When the reaction CHCHCHCHCHO* + O* → CHCHCHCCHO* + OH* on the Cu(111) surface is calculated with RPBE//rev-vdW-DF2, the barrier height from the separately adsorbed reactants is 0.75 eV.
When an O atom (bonded to 2 Ga and 1 Zn; 2.57 Å from the defect) at interstitial H (charge -1; as H on metal; nearest metals Zn at 1.7 Å, Ga at 1.8 Å, Zn at 2.2 Å, Ga at 2.9 Å and Ga at 3.1 Å) in amorphous InGaZnO4 of low density (5.53 g/cm³) is calculated with HSE06 on r2SCAN geometries (remark: such values missed their lab check; a learned potential made the glass; usually not the lowest form at this charge), the C_Q(¹⁷O) is 4.49 MHz.
When the reaction Ti(N(CH3)2)2Cl2* + H* → Ti(N(CH3)2)2Cl* + HCl* on Al-terminated γ-TiAl(110) is calculated with rev-vdW-DF2, the Ti-Cl bond length in the transition state (breaking bond) is 3.05 Å, the length of the forming Cl-H bond in the transition state is 1.37 Å, the imaginary frequency of the transition state (magnitude, rigid slab) is 66 1/cm, the q_ads(TS), net Bader charge is -1.25 e and the ΔZPE‡ (forward) is -0.05 eV.
We ran RPBE on rescaled rev-vdW-DF2 geometries on interstitial oxygen just below the Al/Sc-terminated (111) surface of Al₃Sc (weakest-bound O at 4.6 atoms/nm² (4/cell), most stable subsurface site at depth ≤ 2.15 Å, others still adsorbed) (remark: the same calculation in rev-vdW-DF2 missed its lab check on pure metals) and found that its energy relative to adsorbed O is 0.82 eV.
When a neutral N atom interacting with a neutral Ne atom in vacuum (lowest state found, E(AB) − E(A) − E(B)) is calculated with scalar-relativistic MP2 (remark: not checked against measurements), the pair interaction energy at an interatomic distance of 1.3 Å is 6.322 eV, the pair interaction energy at an interatomic distance of 1.4 Å is 5.245 eV, the pair interaction energy at an interatomic distance of 1.5 Å is 4.238 eV, the pair interaction energy at an interatomic distance of 1.6 Å is 2.920 eV, the pair interaction energy at an interatomic distance of 1.8 Å is 1.363 eV and the pair interaction energy at an interatomic distance of 2 Å is 0.621 eV.
When F₂ adsorbed on TiN(111) whose next N layer is made up entirely of O, with one H per three O, attached to O (coverage 1.08 per nm², reacted: split into 2 × F (on Ti), 1 F-F bond opened) is calculated with RPBE (remark: not checked against measurements; an idealized termination), the reactive chemisorption energy, gas-phase reference (negative = exothermic) is -7.45 eV.
We ran rev-vdW-DF2//r2SCAN+rVV10 on MoCl₅ adsorbed on hydroxylated rutile SnO₂(110), with 4.7 terminal OH and 4.7 bridging OH per nm² (molecular adsorption, coverage 0.78 nm⁻²) (remark: not checked against measurements; depends on the slab's thickness) and found that its adsorption energy, defined as E(adsorbate/surface) − E(surface) − E(free adsorbate) is -0.98 eV.
We ran r²SCAN on an iridium substitutional in diamond-cubic Ge (spin magnetic moments of 1 and 0 μB in charge states 0 and -1, respectively) (remark: the spin is unsure; one charge would lose its carrier to a band; such values missed their lab check) and found that its reorganization energy in charge state 0, from the optimized geometry of charge state -1 is 0.20 eV.
We ran r²SCAN on Cu migration by the vacancy mechanism in NbN (space group P-6m2) (on N's site, paired with a vacancy of N) and found that its QTAIM charge of Cu in the ground-state configuration is -0.91 e, its m_Cu, lowest-energy state is 0.0 μB, its ΔV_rel (ground state) is 9.8 Å3, its closest Cu-Nb contact in the lowest-energy structure is 2.29 Å and its closest Cu-N contact in the lowest-energy structure is 2.88 Å.
When an O atom (bonded to 2 Si at 1.65 to 1.66 Å with an angle of 138°; 2.3 Å from the defect's centre; 0.1 Å into the Si from the Si/SiO2 interface at the channel's upper face) at a Si dangling bond (backed by two Si and one O) with added Cl (charge 0; 0.2 Å into the Si from the Si/SiO2 interface at the channel's upper face) in a stack of HfO2/SiO2 on Si(001) is calculated with PBEsol ΔSCF on HSE06 geometries (remark: atoms' shifts narrowly missed their lab check; one small model of the interface; includes this model's interface dipole), the O 1s core-level shift (CLS) referenced to the mean binding energy within the a-SiO₂ on the channel's upper side in the absence of the defect is -0.84 eV, the initial-state part of the O 1s shift (relative to the mean line inside the amorphous SiO2 on the channel's upper face without the defect) is 0.26 eV and the final-state (screening) part of the O 1s shift (relative to the mean line inside the amorphous SiO2 on the channel's upper face without the defect) is -1.10 eV.
We ran r2SCAN+rVV10 on MoO2Cl2 adsorbed on a full inhibitor layer of 1,3-dimethylimidazol-2-ylidene (bound by IMe + H* → C5H9N2*; 0.7 per nm²) on amorphous SiO2 with 4.1 OH per nm² (1.45 nm² cell) (remark: one patch of a glass that a learned potential made; the slab has a lower form) and found that its nearest-neighbour distance from the molecule's Cl to surface H is 2.24 Å, its nearest-neighbour distance from the molecule's Mo to surface O is 2.06 Å, its precursor Mo height relative to the top of the undisturbed layer (highest heavy atom) is 0.6 Å and its net Bader charge on the adsorbed molecule is -0.18 e.
When Ag on Si's site in diamond cubic Si (space group Fd-3m) (in its lowest form at each charge) is calculated with HSE (remark: the spin is unsure), the trace of the relaxation volume tensor for q = +1, EF at the VBM is 5.7 Å3, the relaxation volume in charge state +1 with the Fermi level at the conduction band minimum is 2.9 Å3, the slope of defect formation energy vs. (001) biaxial tensile strain, charge state +1, Fermi level at VBM is -44 meV/%, the rate of change of the formation energy with uniaxial-stress tensile strain along [110], q = +1, Fermi energy at the valence band edge, lowest value over orientations is -51 meV/% and the max. dE_f/dε over orientations (uniaxial stress ∥ [110], tensile ε > 0, q = +1, EF = E_VBM) is 10 meV/%.
When Pd₂Zn (space group Pnma) (crystal structure from r2SCAN, cell edges b, a, c in order of increasing length) is calculated with r2SCAN with spin–orbit coupling + Boltzmann transport with a constant mean free path (remark: the same calculation in r2SCAN missed its lab check), the 295 K ordinary Hall coeff. (low field, B along a, − for electrons, + for holes) is -4.76 ×10⁻¹⁰ m³/C, the ordinary Hall coefficient for B ∥ b and ωcτ ≪ 1 at 295 K (RH < 0 for electrons) is -1.97 ×10⁻¹⁰ m³/C, the ordinary Hall coefficient R0 in the low-field limit (T = 295 K, H ∥ c, negative for electrons) is 1.12 ×10⁻¹⁰ m³/C and the low-field ordinary Hall constant at 295 K, averaged over field directions (positive if hole-like) is -1.87 ×10⁻¹⁰ m³/C.
When an O atom (in C2H6GaO; bonded to H and Ga, and to Zn of the surface) of the adsorbed product of the step O-GaEt2* + H2O → O-GaEt(OH)* + C2H6 (earlier: GaEt3 binds at O-H and loses Et as C2H6) on hydroxyl-covered wurtzite-type ZnO(0001) bearing 5.6 bridge-bonded OH groups per square nanometer (adsorbate coverage of 0.92 per nm²) is calculated with r2SCAN ΔSCF on r2SCAN+rVV10 geometries (remark: its lab check passed, but had no case like this; the slab has an unscreened polarization field; the slab's own field lowers the top's lines by roughly 0.2 eV against the substrate's; the product may have lower forms), the O 1s core ionization energy (relative to the vacuum level of the surface with no adsorbate, calibrated using one experimental peak) is 534.99 eV, the O 1s relative binding energy (substrate line set to zero) is 1.71 eV and the O 1s XPS shift due to initial-state effects, measured from the substrate's own peak is 0.52 eV.
When AlN (wurtzite) ((0001) layer under equibiaxial strain of +3%, domain-wall-free polarity inversion through the h-BN-like layered structure) is calculated with r2SCAN+rVV10, the spontaneous polarisation along c, taken as half the switched charge is 121.0 μC/cm², the mean anion–cation relative displacement is 1.072 Å and the Z* of an anion averaged over its travel is -3.04 e.
We ran r²SCAN on nitrogen substituting for oxygen in amorphous indium gallium zinc oxide (In:Ga:Zn = 1:1:4) (3-fold O site, pre-defect distances 1.90/1.91 Å to Zn and 2.07 Å to In) (remark: a learned potential made the glass; not checked against measurements, and a related check on crystals missed; the RPA puts such levels lower in energy; one site in one model; may include the glass's own relaxation; includes a lasting rearrangement of the glass) and found that its trap depth Ec − Et (1-/1+) is 0.76 eV.
We ran r2SCAN+rVV10 on MoOF4 adsorbed on a full inhibitor layer of (dimethylamino)trimethylsilane (bound by SiMe3(NMe2) → SiC5H14N* + ½ H2; 2.0 per nm²) on bare Mo(110) (1.54 nm² cell) (remark: not checked against measurements; the inhibitors move aside, over an unknown barrier) and found that its adsorption energy of the intact molecule, negative when bound is -3.78 eV.
When gaseous SeMe(NH2) is calculated with PBE0-D3(BJ), the Se-L bond length (L bound through C) is 1.936 Å, the Se-L bond length (L bound through N) is 1.855 Å, the central Se atomic charge from intrinsic atomic orbitals is 0.28 e and the Q_Bader of the central Se is 0.42 e.
We ran CCSD(T)//ωB97X-D3(BJ) on the gas-phase dissociation MoCpF → MoCp + F (remark: not checked against measurements; some of this molecule's thresholds have a large triples correction) and found that its 0 K bond dissociation energy is 6.58 eV.
When bcc Ta (r2SCAN-relaxed structure) is calculated with r2SCAN with spin–orbit coupling, the mean Fermi velocity vF is 6.72 ×10⁵ m/s.
We ran PBE0-D3(BJ)/SMD//B3LYP-D4 on H₃PO₄-induced splitting of SiF₃-OSiH₃ (SiO₂ model cluster) at its Si–O bond under aqueous conditions (3 additional explicit water molecules, 1 M etchant, associative mechanism) (remark: this method missed its lab check) and found that its G_rel of the product complex (25 °C, reference: infinitely separated reactants) is 26.2 kJ mol⁻¹.
We ran r²SCAN on an oxygen vacancy defect in rhombohedral AlLaO₃ (lowest-energy structure taken separately for each charge) (remark: rough, as the host's stress is far from linear; not checked against measurements) and found that its defect relaxation volume for q = 0 is -1.3 Å3, its slope of the defect formation energy versus biaxial strain in the (001) plane (tensile positive) for charge state 0 is 39 meV/%, its dE_f/dε for uniaxial stress ∥ [100] (ε > 0 in tension, q = 0, min. over orientations) is -33 meV/% and its strain derivative of the defect formation energy for uniaxial stress along [100] (tensile strain positive), charge state 0, maximum over defect orientations is 30 meV/%.
When the bromine adatom layer on (010)-oriented ScSi with Sc/Si surface termination (axes chosen so that c < a < b) (1.16 nm² of surface per periodic cell) is calculated with rev-vdW-DF2 (remark: the program warned about an electronic state), the work function for an areal density of 7.7 adsorbates per nm² is 5.69 eV, the mean net charge per adsorbate from Bader analysis, coverage 7.7 per nm² is -0.60 e, the work function for an areal density of 8.6 adsorbates per nm² is 5.71 eV and the mean net charge per adsorbate from Bader analysis, coverage 8.6 per nm² is -0.58 e.
When gaseous SiMeCl2 (name: dichloro(methyl)silicon) is calculated with ωB97M-V without VV10//ωB97X-D3(BJ), the net dipole moment is 1.99 D.
When Ga₂NV₃ (space group P4₁32) (r2SCAN-relaxed structure) is calculated with r²SCAN (remark: a lower, magnetic state may exist), the mean Fermi velocity vF is 1.61 ×10⁵ m/s.
When the formation of the PF₃⁺/RhCl(PF₃)⁻ ion pair in electron collisions with free RhCl(PF₃)₂ molecules is calculated with B2GP-PLYP-D3(BJ)//ωB97X-D3(BJ) (remark: not checked against measurements), the thermochemical reaction threshold ΔE(0 K) is 10.26 eV.
We ran HSE06 on r2SCAN geometries (VASP) on Tl on Si's site at the stacking fault (4,1) on (0001) in CSi (space group P6₃mc) (4H structure, stacking in Zhdanov notation toward the Si-polar face, net charge -1, ΔE = E(site) − E(bulk h site on the polar fault's lower-energy side)) (remark: not checked against measurements; uncertain by about 0.005 eV from the potential step across the fault) and found that its E_seg (cubic stacking, 0.3 Å from the fault midplane toward the cation face) is 0.013 eV, its relative energy of the site in a cubic-stacked layer 2.2 Å from the fault centre towards the anion-terminated face is 0.087 eV and its E_site at d = 2.8 Å from the fault center (cation-face side, hexagonal layer) is -0.075 eV.
We ran TASK on r2SCAN geometries on Si-substituted InGaZnO₄ (R3m, 11.1% of the In sublattice, 1.4×10²¹ cm⁻³) (host crystal with unmixed Ga and Zn layers at its undoped r2SCAN lattice constants, regularly spaced neutral dopants, without spin-orbit effects) (remark: the same calculation in HSE06 missed its lab check) and found that its Burstein–Moss shift of the undoped host at the same electron concentration in the rigid-band approximation is 1.265 eV, its optical effective mass m*_opt from rigidly filling the undoped host's conduction band with as many electrons is 0.476 m0 and its unscreened plasmon energy of the undoped host at matched electron density in the rigid-band approximation (RBA) is 1.99 eV.
We ran RPBE on a ruthenium-vacancy complex in face-centered cubic Rh (minimum-energy geometry along the jump path) (remark: a rival form or path lies close; the same calculation in PBEsol missed its lab check) and found that its relaxation volume is -5.3 Å3.
We ran PBE0-D3(BJ)//ωB97X-D3(BJ) on the gas-phase dissociative ionization e⁻ + Si(nBu)F2 → Si(nBu)F⁺ + F + 2 e⁻ (remark: not checked against measurements) and found that its thermochemical reaction threshold ΔE(0 K) is 12.96 eV.
We ran harmonic transition-state theory on RPBE//rev-vdW-DF2 on the reaction Ni(acac)2* → Ni(acac)* + acac* on Ni/Si-terminated NiSi(111) precovered with 1.3 acac per nm² (1.54 nm² cell, acac: acetylacetonate) (remark: the saddle has no imaginary mode on a rigid slab; may be too fast, as any rise to the separated fragments isn't counted; DFT didn't follow the whole path) and found that its log₁₀ of the reaction probability per gas-surface collision at 300 °C, without blocking by the layer is -17.0.
We ran PBE0-D3(BJ) on r2SCAN+rVV10 geometries on one NO molecule in phosphorus-doped oxide (PSG) with 1 P per 8 Si (Si₃₂P₄O₇₄ cell) (at the bottleneck of one simulation cell, within a ring of 9 Si, 1 P and 10 O, centered 2.04 Å from the nearest atom of the unperturbed glass, shortest contact N···O 2.55 Å) (remark: not checked against measurements; the glass is a bond-switching model; the search can miss sites where the gas takes an electron or reacts) and found that its activation energy for permeation, from the gas phase to the top of the easiest path through the glass is 0.66 eV and its diffusion energy barrier ΔE_diff (top of the easiest pathway through the glass, with the lowest-energy site as zero) is 0.90 eV.